Simulation summary

CsGeBr2Cl (space group Cmc21); r²SCAN+rVV10; E_form: -1.33 eV atom⁻¹
ZnGeP2S6 (space group R3); r²SCAN+D4; E_form: -0.33 eV atom⁻¹
Co2AlB2 (space group Cmmm); GGA-PBEsol; E_form: -0.40 eV atom⁻¹
K2CaH4 (space group I4/mmm); r²SCAN+rVV10; E_form: -0.44 eV atom⁻¹